DFT results

tetragonal Pd2SSe (space group P-4m2) | GAM | density of states within about 0.2 eV of the Fermi energy 0.267 states/eV per atom | mean Fermi velocity ⟨vF⟩ 2.787 10⁵ m/s | GH 15.45 GPa | Young's modulus (Voigt–Reuss–Hill average) 43.10 GPa | elastic stiffness coefficient c11 102.9 GPa | elastic stiffness coefficient c12 25.17 GPa
hexagonal K2AgCuTe2 (space group P-6m2) | DFT (PBEsol) | cell parameter a 4.579 Å | c-axis lattice parameter 9.787 Å | ρ 4.717 g/cc | average nearest-neighbor distance ⟨dNN⟩ 2.960 Å
rhombohedral lead zirconate (space group R-3c), +4.5% shear strain between [1-100] and [0001] | TASK (remark: doubtful) | harmonic average of the effective mass of holes over crystal directions 0.866 mₑ
trigonal Pt2Ni (space group P-3m1) | DFT (PBEsol) | density of states within about 0.2 eV of the Fermi energy 1.565 states/eV per atom | mean Fermi velocity ⟨vF⟩ 3.364 10⁵ m/s | spin polarization near EF -44.12 % | highest spin magnetic moment among all atomic sites 0.814 μB
orthorhombic TaW2Ga (space group Ama2), on the lattice of TaW2Sn | r2SCAN meta-GGA | average nearest-neighbor distance ⟨dNN⟩ 2.656 Å | average of the 12 shortest interatomic distances from the Ga site 2.889 Å
NbSn2PtS8 (space group P2/m) | r2SCAN+rVV10 | volume 21.4 Å³ per atom
tetragonal Pd4Ni (space group I4/mmm) | DFT-LDA | density of states within about 0.2 eV of the Fermi energy 1.712 states/eV per atom | spin polarization near EF -31.52 % | highest spin magnetic moment among all atomic sites 0.823 μB
monoclinic C4H10Se (space group P2_1), at 2 GPa | rVV10 | volume 8.2 Å³ per atom